When a shorted capacitor of tetragonal (P4mm) PbTiO3 (001) between RuO2-ended SrRuO3(001) electrodes (17 cation planes thick, ending in PbO, cubic perovskite SrRuO3 strained to fit the film, abrupt single-domain model, with La in place of all the outermost cations at its top interface, polarized away from the top interface, reached by spontaneous reversal from the opposite polarity, planes counted from the interface that the polarization points away from) is calculated with r2SCAN+rVV10 (remark: not checked against measurements), the average cation charge from Bader analysis in cation layer 1 is 2.16 e, the average cation charge from Bader analysis in cation layer 2 is 2.31 e, the average cation charge from Bader analysis in cation layer 3 is 1.43 e, the average cation charge from Bader analysis in cation layer 4 is 2.30 e, the average cation charge from Bader analysis in cation layer 5 is 1.43 e and the average cation charge from Bader analysis in cation layer 6 is 2.30 e.

We ran r2SCAN+rVV10 on a short-circuited TiN(111)/Al0.67Sc0.33N(0001)/TiN(111) capacitor with a wurtzite film and Ti-terminated electrodes (8 cation planes thick, ordered alloy with zigzag chains of the rarer cation, rock-salt TiN strained to fit the film, abrupt single-domain model, with W in place of the metal of the electrode's first plane at its top interface, polarized toward the top interface, planes counted from the interface that the polarization points away from) (remark: not checked against measurements; the electrode is strained by up to 5.6%; an electrode reconstructed) and found that its average cation charge from Bader analysis in cation layer 1 is 2.14 e, its average cation charge from Bader analysis in cation layer 2 is 2.23 e, its average cation charge from Bader analysis in cation layer 3 is 2.23 e, its average cation charge from Bader analysis in cation layer 4 is 2.23 e, its average cation charge from Bader analysis in cation layer 5 is 2.23 e and its average cation charge from Bader analysis in cation layer 6 is 2.23 e.

When a shorted capacitor of wurtzite Al0.67Sc0.33N (0001) between Mo(110) electrodes (8 cation planes thick, ordered alloy with zigzag chains of the rarer cation, at -1% biaxial strain, bcc Mo strained to fit the film, abrupt single-domain model, planes counted from the interface that the polarization points away from) is calculated with r2SCAN+rVV10 (remark: not checked against measurements; the electrode is strained by up to 5.3%), the average cation charge from Bader analysis in cation layer 1 is 2.19 e, the average cation charge from Bader analysis in cation layer 2 is 2.23 e, the average cation charge from Bader analysis in cation layer 3 is 2.23 e, the average cation charge from Bader analysis in cation layer 4 is 2.22 e, the average cation charge from Bader analysis in cation layer 5 is 2.22 e and the average cation charge from Bader analysis in cation layer 6 is 2.22 e.

When a shorted capacitor of polar (Pca21) HfO2 (111) between Ru(0001) electrodes (6 cation planes thick, hcp Ru strained to fit the film, abrupt single-domain model, polarization counted from cubic fluorite, polarized from bottom to top, with one O vacancy just under cation plane 3 from the bottom (by its place in the cubic fluorite), on a site that is threefold in the bulk, one per 45 Å², neutral cell, planes counted from the interface that the polarization points away from) is calculated with r2SCAN+rVV10 (remark: not checked against measurements), the average cation charge from Bader analysis in cation layer 1 is 2.56 e, the average cation charge from Bader analysis in cation layer 2 is 2.56 e, the average cation charge from Bader analysis in cation layer 3 is 2.54 e, the average cation charge from Bader analysis in cation layer 4 is 2.66 e, the average cation charge from Bader analysis in cation layer 5 is 2.66 e and the average cation charge from Bader analysis in cation layer 6 is 2.50 e.